Computed values

1. tetragonal SiS2, S(i)^0 center, 24-site supercell, μ_S at the S-rich limit: PBE+D3(BJ) (remark: doubtful: it includes the strain energy of another functional's geometry) formation enthalpy 1.23 eV
2. GeCSi6 (R3): PET-OMAD-S (machine-learned potential) excess enthalpy over a mechanical mixture of R-3 GeSi3 and R-3 CSi3 121.0 meV/atom
3. Ta3NbP4 (C2): DFT-PBE ρ_calc 9.914 g/cm3, average nearest-neighbor distance 2.534 angstrom, lattice parameter a 4.723 angstrom, lattice constant b 11.40 angstrom, c 4.725 angstrom, cell angle beta (conventional cell) 90.11 deg
4. orthorhombic NbTi3Si4 (#47), Si(Nb)^0 center, supercell of 32 atoms: DFT (LDA) electronic density of states near the Fermi level (within about 0.4 eV) 0.576 states/eV per atom